the gas-phase reaction Ag(NEtMe) → Ag + NEtMe was studied in PBE0-D3(BJ), where its reactant Ag-N distance to the leaving group equals 2.069 Å, its total Wiberg-Mayer bond index to the leaving ligand equals 0.76, its k_rel (relaxed force constant) of the bond undergoing dissociation equals 163 N/m, its net Bader charge on the leaving group in the reactant equals -0.39 e and its vertical bond dissociation energy, electronic energy only equals 113 kJ mol⁻¹.
Within PBE0-D3(BJ), the gas-phase reaction Ag(hfac)(N2) → Ag(hfac) + N2 (hfac: hexafluoroacetylacetonato) is found to have a reactant Ag-N distance to the leaving group of 2.127 Å, a total Wiberg-Mayer bond index to the leaving ligand of 0.29, a k_rel (relaxed force constant) of the bond undergoing dissociation of 67 N/m, a net Bader charge on the leaving group in the reactant of 0.01 e and a vertical bond dissociation energy, electronic energy only of 47 kJ mol⁻¹.